Formula; Case; Method; Remark; Result
solid Fe(C6H5O)(C5H5) (C6H5O has SMILES [O-]C=C1C=CC=C1); molecular crystal, space group P212121, 4 formula units per primitive cell; r2SCAN+rVV10//rev-vdW-DF2; "the same calculation in rev-vdW-DF2 missed its lab check on differences between like compounds; melting and decomposition are ignored"; "vapour pressure at 25 °C expressed as log₁₀(p/Pa) -1.6; vapour pressure at 75 °C expressed as log₁₀(p/Pa) 0.9; vapour pressure at 125 °C expressed as log₁₀(p/Pa) 2.7; sublimation point at 1 Torr 381 K"
solid Zr(C13H14)Br2 (C13H14 has SMILES CC(C)(c1ccc[cH-]1)c1ccc[cH-]1); P21/m molecular crystal with 2 formula units in the primitive unit cell; PBE0-D4//rev-vdW-DF2; "the same calculation in rev-vdW-DF2 missed its lab check on differences between like compounds; melting and decomposition are ignored; this method overstates metal-organics' vapor pressures, on average over tenfold"; "vapour pressure at 25 °C expressed as log₁₀(p/Pa) -3.5; vapour pressure at 150 °C expressed as log₁₀(p/Pa) 2.1; vapour pressure at 200 °C expressed as log₁₀(p/Pa) 3.4; vapour pressure at 250 °C expressed as log₁₀(p/Pa) 4.5; sublimation point at 1 Torr 425 K"
solid Al2(C2H6NO)2(Et)4 (C2H6NO has SMILES NCC[O-]); P21/c molecular crystal with 2 formula units in the primitive unit cell; r2SCAN-D4//rev-vdW-DF2; "the same calculation in rev-vdW-DF2 missed its lab check on differences between like compounds; melting and decomposition are ignored; this method overstates metal-organics' vapor pressures, on average over tenfold"; "vapour pressure at 25 °C expressed as log₁₀(p/Pa) -6.3; vapour pressure at 150 °C expressed as log₁₀(p/Pa) 1.1; vapour pressure at 200 °C expressed as log₁₀(p/Pa) 2.9; vapour pressure at 250 °C expressed as log₁₀(p/Pa) 4.4; sublimation point at 1 Torr 451 K"
solid In(CH2tBu)(acac)(Me) (CH2tBu has SMILES CC(C)(C)[CH2-]); molecular crystal, space group P21/c, 4 formula units per primitive cell; PBE0-D4//rev-vdW-DF2; "the same calculation in rev-vdW-DF2 missed its lab check on differences between like compounds; melting and decomposition are ignored; this method overstates metal-organics' vapor pressures, on average over tenfold"; "vapour pressure at 25 °C expressed as log₁₀(p/Pa) 1.8; vapour pressure at 75 °C expressed as log₁₀(p/Pa) 4.1; vapour pressure at 125 °C expressed as log₁₀(p/Pa) 5.8; sublimation point at 1 Torr 304 K"
solid Ir(C6H8)(C5H4Me) (C6H8 has SMILES C1=CCCC=C1); P21/c molecular crystal with 4 formula units in the primitive unit cell; rev-vdW-DF2; "this method missed its lab check on differences between like compounds; melting and decomposition are ignored; this method overstates metal-organics' vapor pressures, on average over tenfold; this functional's sublimation energies depend on the pseudopotentials"; "vapour pressure at 25 °C expressed as log₁₀(p/Pa) -0.3; vapour pressure at 75 °C expressed as log₁₀(p/Pa) 2.1; vapour pressure at 125 °C expressed as log₁₀(p/Pa) 3.9; sublimation point at 1 Torr 349 K"
Ga2Br6(s); P21/c molecular crystal with 2 formula units in the primitive unit cell; rev-vdW-DF2; "this method missed its lab check on differences between like compounds; melting and decomposition are ignored; a very soft mode may overstate the entropy and pressure; this functional's sublimation energies depend on the pseudopotentials"; "vapour pressure at 25 °C expressed as log₁₀(p/Pa) -0.7; vapour pressure at 50 °C expressed as log₁₀(p/Pa) 0.6; vapour pressure at 100 °C expressed as log₁₀(p/Pa) 2.6; vapour pressure at 150 °C expressed as log₁₀(p/Pa) 4.1; sublimation point at 1 Torr 361 K"
solid Ti(C5H5)2Cl2; molecular crystal, space group P-1, 4 formula units per primitive cell, hypothetical packing copied from the Zr analogue; rev-vdW-DF2; "this method missed its lab check on differences between like compounds; melting and decomposition are ignored; this method overstates metal-organics' vapor pressures, on average over tenfold; this functional's sublimation energies depend on the pseudopotentials"; "vapour pressure at 25 °C expressed as log₁₀(p/Pa) -4.3; vapour pressure at 125 °C expressed as log₁₀(p/Pa) 0.6; vapour pressure at 175 °C expressed as log₁₀(p/Pa) 2.3; vapour pressure at 225 °C expressed as log₁₀(p/Pa) 3.6; sublimation point at 1 Torr 443 K"
solid Ga(C3H9As)I3 (C3H9As has SMILES C[As](C)C); molecular crystal, space group P-1; PBE0-D4//rev-vdW-DF2; "the same calculation in rev-vdW-DF2 missed its lab check on differences between like compounds; melting and decomposition are ignored; this method overstates metal-organics' vapor pressures, on average over tenfold"; "vapour pressure at 25 °C expressed as log₁₀(p/Pa) -5.2; vapour pressure at 100 °C expressed as log₁₀(p/Pa) -0.9; vapour pressure at 150 °C expressed as log₁₀(p/Pa) 1.0; vapour pressure at 200 °C expressed as log₁₀(p/Pa) 2.6; sublimation point at 1 Torr 458 K"